Simulation summary

At the DD-PBE0 on HSE06 geometries level, B on Si's site next to Pt on Si's site in diamond cubic Si (space group Fd-3m) (charge 0, spin 1/2, about C3v symmetry, nucleus: Si with 4 Si at 2.35 to 2.37 Å, 6.14 Å from the atom with the most spin, mean of 3 alike) (remark: the isotropic part lacks core polarization) shows an isotropic HFCC of ²⁹Si of -20.7 MHz and a b(²⁹Si) (A∥ = a + 2b) of -4.60 MHz.